{"compound": "Ti3Ta5Ru8", "space_group": "Pm-3m", "method": "DFT (PBE)", "crystallographic density Dx [g/cc]": 12.45, "E_hull (compound itself excluded from the hull) [meV/atom]": 9, "cohesive energy per atom [eV atom⁻¹]": 7.38, "DOS at the Fermi level [per eV per atom]": 1.17}